crystal, case, theory, remark, result
"Si2H6 on Si0.5Ge0.5(100)-(2×1):H, one H on every dimer atom", "molecular adsorbate, areal density 0.82 nm⁻²", r²SCAN+rVV10, not checked against measurements; one random arrangement of the alloy, binding energy to the surface (negative if bound) -0.36 eV
"EtOH adsorbed on bare θ-TaN(0001), ending in Ta", "molecular adsorbate, areal density 1.12 nm⁻²", r²SCAN+rVV10, "this method missed its lab check; the surface is metastable, as it has a lower form; at best metastable, as a reacted form is lower in r2SCAN+rVV10", binding energy to the surface (negative if bound) -1.20 eV
"Hf(MeCp)2Me(OMe) adsorbed on TiN(111), with a full layer of NH in the places of the next N", "molecular adsorbate, areal density 0.68 nm⁻²", r²SCAN+rVV10, not checked against measurements; an idealized termination, binding energy to the surface (negative if bound) -0.87 eV
trimethylsiloxy-functionalized α-cristobalite SiO2(101) (2.4 OSiMe3 and 2.4 OH per nm²) with adsorbed InCl3, "molecular adsorbate, areal density 0.61 nm⁻²", HSE06-D3//r²SCAN+rVV10, "not checked against measurements; distant slab atoms move, so it may depend on the cell's size; one of several forms of this termination; counts from the monomer, though the vapour can be largely dimers", binding energy to the surface (negative if bound) -1.24 eV
"CO adsorbed on hydroxylated monoclinic HfO2(-111), with 2.3 terminal OH and 2.3 bridging OH per nm²", "coverage 0.76 per nm², intact", RPA+rSE@PBEsol//r²SCAN+rVV10, not checked against measurements, binding energy to the surface (negative if bound) -0.61 eV
"TiI4 adsorbed on Si(100)-(2×1), with one H on each dimer atom", "coverage 0.85 per nm², intact", RPBE-D3//r²SCAN+rVV10, not checked against measurements, binding energy to the surface (negative if bound) -0.53 eV
"C2H6 adsorbed on Ru(0001), with a quarter layer of O in hcp hollows (2×2)", "coverage 0.99 per nm², intact", RPBE, not checked against measurements, binding energy to the surface (negative if bound) -0.02 eV
adsorbed CH3F on Si-terminated tetragonal WSi2(112), -, rev-vdW-DF2, this method missed its lab check, "ΔE_ads (negative for stable adsorption) -0.22 eV; energy of formation from CH4(g), HF(g) and H2(g) 0.90 eV"
H2S adsorption on diamond(100)-(2 × 1) with both dimer atoms each bearing one H, "molecular adsorbate, areal density 0.99 nm⁻²", RPA@PBEsol//r²SCAN+rVV10, not checked against measurements, binding energy to the surface (negative if bound) -0.11 eV
acetic acid adsorbed on bare rutile TiO2(110), "molecular adsorbate, areal density 0.87 nm⁻²", RPBE-D3//r²SCAN+rVV10, "depends on the slab's thickness; at best metastable, as a reacted form is lower in r2SCAN+rVV10", binding energy to the surface (negative if bound) -1.13 eV
CH3Cl adsorbed on the hydroxylated α-Al2O3 (0001) surface (15.3 bridging OH nm⁻²), "molecular adsorbate, areal density 0.73 nm⁻²", ωB97M-V//r²SCAN+rVV10, not checked against measurements, binding energy to the surface (negative if bound) -0.39 eV
N2H4 adsorbed on a (111) rhodium surface already carrying 1.3 acetylacetonate groups per square nanometer, "1.57 nm² cell, acac: acetylacetonate", RPBE//rev-vdW-DF2, the same calculation in rev-vdW-DF2 missed its lab check on clean surfaces, ΔE_ads (negative for stable adsorption) -0.76 eV
CH3N(CH3)CHO_ads on copper (111), -, rev-vdW-DF2, this method missed its lab check, "ΔE_ads (negative for stable adsorption) -0.64 eV; formation energy relative to CH4(g), NH3(g), H2O(g) and H2(g) 2.82 eV"
SiMe3(NHSiMe3) adsorbed on β-Si3N4(0001) with 6.0 F and 6.0 NH per nm², "molecular adsorbate, areal density 0.67 nm⁻²", RPBE-D3//r²SCAN+rVV10, not checked against measurements, binding energy to the surface (negative if bound) -0.56 eV
atomic S adsorbed on clean Mo(110), 0.89 adsorbates per nm², r²SCAN+rVV10, this method missed its lab check, binding energy to the surface (negative if bound) -6.49 eV